PdAg4Au (C2/m) by DFT (r2SCAN) => intraband plasma frequency 6.97 eV, rms electron group velocity at E_F 11.2 ×10⁵ m/s, ρ_0 × λ 11.6 ×10⁻¹⁶ Ω m², minimum plasma frequency 6.52 eV, largest intraband plasma frequency 7.62 eV, electrical resistivity times electron mean free path (ρ·λ) for transport along the best axis 9.91 ×10⁻¹⁶ Ω m²
LaY2Co4Ga2 (C2/m) by DFT (r2SCAN) => magnetisation μ_0M 0.36 T, Fermi-level spin polarization -18 %